Calculated properties

[PBEsol] low-cristobalite SiO2(101) (single-silanol coverage: 4.9 nm⁻²), band of the bend of CH bonded to two C and Hf (mixed with the C-C stretch of CH bonded to two C and Hf; the 2nd highest in wavenumber of 4 such; 6 modes per cell) at the reacting site after the step O-H* + Hf(MeCp)2Me(OMe) → O-Hf(MeCp)2Me* + MeOH, 1.6 nm² supercell (remark: such values missed their lab check in r2SCAN+rVV10; the product may have lower forms): harmonic wavenumber (intensity-weighted mean) = 1038 cm-1